First-principles data

## Hf₃Ni₇ (space group P-1, #2)
DFT (PBEsol) results
density of states within about 0.4 eV of the Fermi energy: 0.670 states/eV per atom

## FeCo3Ga4 (space group P4/mmm), Al substituting for Ga (next to 4 Co and 4 Fe), 25% Al
HSE12 results
density of states within about 0.4 eV of the Fermi energy: 0.233 states/eV per atom
spin polarization around the Fermi energy: -27.66 %
total magnetic moment per cell: 6.757 μB
highest spin moment of any atom: 2.706 μB

## ZrPt₁₂In₃ (space group P4/mmm, #123)
DFT (r2SCAN) results
density of states within about 0.4 eV of the Fermi energy: 0.562 states/eV per atom

## Sc5Te4 (space group I4/m)
DFT (PBEsol) results
density of states within about 0.4 eV of the Fermi energy: 1.048 states/eV per atom

## SrIrBN (space group P4/nmm, #129), C at the N position (C_N), 1-in-8 replacement
DFT (PBEsol) results
density of states within about 0.4 eV of the Fermi energy: 0.472 states/eV per atom

## Cu2ZnSnSe3Te (space group Cm), Au substituting for Zn, 1 in 4
DFT (PBEsol) results
density of states within about 0.4 eV of the Fermi energy: 0.246 states/eV per atom

## Zr₂FeAl₃ (space group R-3m, #166)
DFT (r2SCAN) results
density of states within about 0.4 eV of the Fermi energy: 0.711 states/eV per atom
spin polarization around the Fermi energy: 6.87 %
highest spin moment of any atom: 2.637 μB

## Fe₁₃Ge₃ (space group Pm-3m, #221)
HISS results
density of states within about 0.4 eV of the Fermi energy: 0.323 states/eV per atom
spin polarization around the Fermi energy: -31.52 %
highest spin moment of any atom: 3.256 μB

## TiNi₇ (space group Fm-3m, #225), Mn at the Ti position (Mn_Ti), 1-in-4 replacement
DFT (PBEsol) results
density of states within about 0.4 eV of the Fermi energy: 1.314 states/eV per atom
spin polarization around the Fermi energy: -28.63 %
total magnetic moment per cell: 12.34 μB
highest spin moment of any atom: 3.241 μB

## GdIrIn (space group P31m, #157), Mn at the Ir position (Mn_Ir) (next to 6 Gd and 3 In), 1-in-9 replacement
HSE12s results
density of states within about 0.4 eV of the Fermi energy: 0.546 states/eV per atom
spin polarization around the Fermi energy: 7.03 %
total magnetic moment per cell: 70.72 μB
highest spin moment of any atom: 7.181 μB

## TaVMn (space group Imma, #74), neutral vanadium-on-Ta antisite defect, supercell of 36 atoms
r2SCAN+rVV10 results
remark: doubtful: the cells may be in different spin or electronic states, so their differences needn't come from the stated change
density of states within about 0.4 eV of the Fermi energy: 0.725 states/eV per atom

## MnCu₃Te₄ (space group P-43m, #215), neutral Mn vacancy (V_Mn), supercell of 32 atoms
DFT (r2SCAN) results
density of states within about 0.4 eV of the Fermi energy: 0.625 states/eV per atom
spin polarization around the Fermi energy: 14.25 %
total magnetic moment per cell: 9.429 μB
highest spin moment of any atom: 3.924 μB

## HfZrN (space group P3m1, #156)
optB88-vdW results
density of states within about 0.4 eV of the Fermi energy: 0.752 states/eV per atom

## Zr₄C₃P (space group P6₃/mmc, #194), neutral interstitial H atom (Hᵢ), supercell of 48 atoms
DFT-LDA results
density of states within about 0.4 eV of the Fermi energy: 0.221 states/eV per atom

## HfMoCN (space group P31m, #157), Cr at the Mo position (Cr_Mo) (6-fold site), dopant: Cr, 16.7%
DFT (r2SCAN) results
density of states within about 0.4 eV of the Fermi energy: 0.425 states/eV per atom

## WHfTiS₆ (space group P312, #149)
hybrid DFT (HSE06) results
density of states within about 0.4 eV of the Fermi energy: 0.141 states/eV per atom
spin polarization around the Fermi energy: 82.88 %
highest spin moment of any atom: 1.373 μB

## Sr₈BiSb₅ (space group I-4, #82), neutral Sr vacancy (V_Sr) (site 2 of 2), supercell of 28 atoms
r2SCAN+SOC results
density of states within about 0.4 eV of the Fermi energy: 0.708 states/eV per atom

## Ta2NbVN4 (space group Pmm2), C substituting for N (next to 1 Nb, 3 Ta and 2 V), 1 in 16
hybrid DFT (HSE06) results
density of states within about 0.4 eV of the Fermi energy: 0.186 states/eV per atom

## Pd₆CuGa (space group P4/mmm, #123)
DFT-LDA results
density of states within about 0.4 eV of the Fermi energy: 0.913 states/eV per atom

## Nb₂Mo₃S₇Se₃ (space group Cm, #8), neutral S-on-Mo antisite defect (S_Mo) (next to 4 S and 2 Se), supercell of 45 atoms
optB88-vdW results
density of states within about 0.4 eV of the Fermi energy: 0.378 states/eV per atom

## IrPt₂Al₃ (space group I4/mmm, #139), neutral Ir-on-Pt antisite defect (Ir_Pt) (next to 8 Al and 4 Ir), supercell of 24 atoms
r2SCAN+D3(BJ)+SOC results
density of states within about 0.4 eV of the Fermi energy: 0.216 states/eV per atom

## CaAgAl₆ (space group P4/mmm, #123), Pb at the Al position (Pb_Al) (4-fold site), 1-in-24 replacement
HSEsol+SOC results
density of states within about 0.4 eV of the Fermi energy: 0.227 states/eV per atom

## Mo3Al2C (space group P4132), Si substituting for Al, 1 in 8
MS1 results
density of states within about 0.4 eV of the Fermi energy: 0.592 states/eV per atom

## Ir₃NiSi₂ (space group P-4m2, #115), Ge at the Si position (Ge_Si), 1-in-8 replacement
DFT (PBEsol) results
density of states within about 0.4 eV of the Fermi energy: 0.636 states/eV per atom

## Pt (space group I4/mmm, #139), substitutional Be (Be_Pt), 1-in-36 replacement
DFT (r2SCAN) results
density of states within about 0.4 eV of the Fermi energy: 1.321 states/eV per atom

## Ti₂InN (space group P6₃/mmc, #194), Hf at the In position (Hf_In), dopant: Hf, 12.5%
DFT (PBEsol) results
density of states within about 0.4 eV of the Fermi energy: 0.599 states/eV per atom

## LuRhSn (space group P31m, #157), Cu at the Rh position (Cu_Rh) (next to 6 Lu and 3 Sn), 1-in-9 replacement
r2SCAN+SOC results
density of states within about 0.4 eV of the Fermi energy: 0.446 states/eV per atom

## Ti₃NbCo₈ (space group Cm, #8)
HISS results
density of states within about 0.4 eV of the Fermi energy: 0.796 states/eV per atom

## MnNi₂Zn (space group P4/mmm, #123), Fe at the Mn position (Fe_Mn), 1-in-8 replacement
DFT (r2SCAN) results
remark: doubtful: it relaxed to a cell whose proportions differ from the given one's by over 8%
density of states within about 0.4 eV of the Fermi energy: 0.351 states/eV per atom
spin polarization around the Fermi energy: -18.72 %
total magnetic moment per cell: 39.45 μB
highest spin moment of any atom: 3.790 μB

## Ti3V2Al (space group Cmmm)
r2SCAN+D3(BJ) results
density of states within about 0.4 eV of the Fermi energy: 1.374 states/eV per atom

## TiCu2Al (space group Fm-3m), Ga substituting for Ti, 25% Ga
hybrid DFT (HSE06) results
density of states within about 0.4 eV of the Fermi energy: 0.335 states/eV per atom

## YPdAuIn (space group F-43m, #216), neutral Y-on-In antisite defect (Y_In), supercell of 32 atoms
DFT (r2SCAN) results
density of states within about 0.4 eV of the Fermi energy: 0.454 states/eV per atom